Computed values

PBEsol run on IrIn in C2/m, #12, (010) surface, 4.4 Å thick film finished: DOS within ~0.2 eV of E_F = 0.855 states/eV per atom
PBEsol run on LaFe2Si, (11-20)-oriented slab, film thickness ~8 Å, plane indexed on the ordered lattice, Ni replacing the outermost Fe atoms finished: DOS within ~0.2 eV of E_F = 1.043 states/eV per atom, spin polarisation of the electronic states near the Fermi level = -20.94 %, largest local magnetic moment (spin contribution) = 1.483 μB
HSE06+D3(BJ) run on Ni3GeTe2 in P6_3/mmc, #194, nanosheet, 2-layer-thick film finished: DOS within ~0.2 eV of E_F = 0.383 states/eV per atom
HSE06 run on Sr2MgAu in P4/mmm, #123 finished: DOS within ~0.2 eV of E_F = 0.677 states/eV per atom
LDA run on Hf2CoAu in P2_1/m, #11 finished: DOS within ~0.2 eV of E_F = 0.584 states/eV per atom
OFR2 run on Ir5Rh4 in Immm, #71, (001) surface, 22.8 Å thick film finished: DOS within ~0.2 eV of E_F = 1.147 states/eV per atom
r2SCAN run on Ga2PSb in C2/m, #12, (010) surface, 7.3 Å thick film (remark: doubtful) finished: DOS within ~0.2 eV of E_F = 0.385 states/eV per atom
LDA run on BaNiGe in P4/nmm, #129 finished: DOS within ~0.2 eV of E_F = 0.668 states/eV per atom